Calculated properties

| Formula | Symmetry | Theory | Result |
|---|---|---|---|
| AlFe₄Zn | #63 | r²SCAN | nearest neighbours (Fe–Fe) 2.44 Å; nearest neighbours (Fe–Al) 2.50 Å; nearest neighbours (Fe–Zn) 2.53 Å |
| InGa2Al2 | P4/mbm | r²SCAN | field gradient Vzz (In) -8.89 ×10²¹ V/m²; field gradient's asymmetry (In) 0.00; quadrupole coupling size (In) 166 MHz; highest NQR line (In) 27.7 MHz; field gradient Vzz (Ga) -5.02 ×10²¹ V/m²; field gradient's asymmetry (Ga) 0.09 |
| LiNiSe₃U | #11 | r²SCAN | states at the Fermi level 0.41 per eV per atom |
| PuS | #166 | r²SCAN | elastic constant (C11) 143 GPa; elastic constant (C12) 12.9 GPa; elastic constant (C13) 65.7 GPa; elastic constant (C33) 129 GPa; elastic constant (C44) 88.9 GPa; elastic constant (C14) -37.5 GPa |